Simulation summary

[r2SCAN+rVV10] (2×2)-O/Ru(0001) (0.25 ML, hcp hollow), surface Ru atom (bonded to 9 Ru, and to O of the adsorbate; 1.2 Å below the adsorbate-free surface's top heavy atom) beside intact adsorbed O2, 0.99 nm⁻² coverage (remark: at best metastable, as a reacted form is lower): smallest bonded Ru–Ru distance = 2.58 Å, Ru-Ru bond length (max) = 2.72 Å, bond length between surface Ru and adsorbate O = 1.97 Å